Crystal, Theory, Remark, Reaction threshold energy from thermochemistry at 0 K [eV]
formation of a rearranged Ta(CF3)Cl3⁺ ion via e⁻ + Ta(CF3)Cl4 → Ta(CF3)Cl3⁺ + Cl + 2e⁻ in the gas phase, PBE0-D3(BJ)//ωB97X-D3(BJ), not checked against measurements, 10.56
reaction MoO2(NH2)(g) + e⁻ → MoO2⁺(g) + NH2⁻(g) + e⁻, ωB97M-V//ωB97X-D3(BJ), not checked against measurements, 12.15
gas-phase ion-pair formation e⁻ + AlH2(iPr) → AlH(iPr)⁺ + H⁻ + e⁻, CCSD(T)//ωB97X-D3(BJ), not checked against measurements, 9.31
"e + FeO(OH)2 → OH + FeO(OH)+ + 2e (dissociative ionization, gas phase)", ωB97M-V//ωB97X-D3(BJ), not checked against measurements, 12.55
gas-phase dissociative electron attachment e⁻ + SiCl2(NMe2) → SiCl(NMe2)⁻ + Cl, B2GP-PLYP-D3(BJ)//ωB97X-D3(BJ), not checked against measurements, 2.48
gas-phase dissociative electron attachment e⁻ + GaMe2(CH2tBu) → GaMe2 + CH2tBu⁻, B2GP-PLYP-D3(BJ)//ωB97X-D3(BJ), not checked against measurements, 3.07
gas-phase dissociative ionization e⁻ + Sn(OtBu) → Sn⁺ + OtBu + 2 e⁻, ωB97M-V//ωB97X-D3(BJ), not checked against measurements, 10.25
the gas-phase dissociative ionization e⁻ + AlH2Et → AlHEt⁺ + H + 2 e⁻, PBE0-D3(BJ)//ωB97X-D3(BJ), not checked against measurements, 9.96
gas-phase DEA reaction GaCl3(CO) + e⁻ → GaCl2(CO) + Cl⁻, B2GP-PLYP-D3(BJ)//ωB97X-D3(BJ), not checked against measurements, 0.75
gas-phase dissociative ionization e⁻ + SiMe2(OMe)2 → SiMe(OMe)2⁺ + CH3 + 2 e⁻, r2SCAN-D4//ωB97X-D3(BJ), not checked against measurements, 9.80
gas-phase dissociative ionization e⁻ + SiMe3(NHSiMe3) → SiMe2(NHSiMe3)⁺ + CH3 + 2 e⁻, r2SCAN-D4//ωB97X-D3(BJ), not checked against measurements, 9.11
dissociative electron attachment to gas-phase AsH(CF3) forming CF3⁻ and AsH, r2SCAN-D4//ωB97X-D3(BJ), not checked against measurements, 0.89
gas-phase dissociative ionization e⁻ + TeH(tBu) → TeH⁺ + tBu + 2 e⁻, B2GP-PLYP-D3(BJ)//ωB97X-D3(BJ), not checked against measurements, 10.97
gas-phase dissociative electron attachment e⁻ + TiCpF2 → TiCpF⁻ + F, B2GP-PLYP-D3(BJ)//ωB97X-D3(BJ), not checked against measurements; a ground state's spin is unsure, 5.83
gas-phase dissociative ionization e⁻ + Ru(NMe2)3 → Ru(NMe2)2⁺ + NMe2 + 2 e⁻, B2GP-PLYP-D3(BJ)//ωB97X-D3(BJ), not checked against measurements; spin-contaminated, 9.42
"e + In(NH2)2 → NH2 + In(NH2)+ + 2e (dissociative ionization, gas phase)", PBE0-D3(BJ)//ωB97X-D3(BJ), not checked against measurements, 9.02